{"compound": "Al₄InIr₅", "space_group": "P4/mmm", "method": "BEEF-vdW", "atomic volume [Å^3/atom]": 14.5}
{"compound": "BaCa3Ge8", "space_group": "R32", "system": "-4.5% uniaxial strain along [0001]", "method": "DFT (LDA)", "atomic volume [Å^3/atom]": 23.1}
{"compound": "PbCd5Te5S", "space_group": "R3", "method": "PBEsol+D3(BJ)", "atomic volume [Å^3/atom]": 32.8}
{"compound": "Al4Pt2GaGe", "space_group": "P-6m2", "method": "DFT-PBEsol", "atomic volume [Å^3/atom]": 16.4}